DFT results

With r²SCAN+rVV10, we obtain for a vacuum-separated HfO<sub>2</sub> (111) slab containing 2 cation planes and constructed from the non-centrosymmetric orthorhombic structure (space group Pca2_1) (spontaneous polarization along c, positive termination takes up 1 OH⁻ and negative termination 1 H⁺, both per 45 Å²) (remark: not checked against measurements) a surface energy σ (mean of both faces, relative to the crystal and free H2O at 0 K) of 1.3 J/m², an E<sub>form</sub> from bulk monoclinic P21/c and free molecular H<sub>2</sub>O at 0 K of 932.9 meV per cation, an energy of the uncleaved crystal above the bulk monoclinic phase (space group P21/c) of 44.8 meV per cation and a reaction energy relative to the bare film per pair of charges added to the surfaces, with uptake of H<sub>2</sub>O (negative if favorable) of -1.885 eV. With LDA on r²SCAN+rVV10 geometries, we obtain for a freestanding (100)-oriented antipolar Pbca Hf<sub>0.5</sub>Zr<sub>0.5</sub>O<sub>2</sub> thin film with a thickness of 6 cation layers (indexing cell: 10.0 × 5.2 × 5.1 Å, cation order: alternating Hf/Zr planes, surface cell: 2×1, adsorbates: none) (remark: not checked against measurements) a surface energy σ (mean of both faces) of 2.0 J/m², an energy difference E − E<sub>m</sub> (m: bulk monoclinic P21/c phase) of 569.1 meV per cation, an energy of the uncleaved crystal above the bulk monoclinic phase (space group P21/c) of 26.8 meV per cation and a size of the vacuum-level shift from one face to the other of 0.00 eV.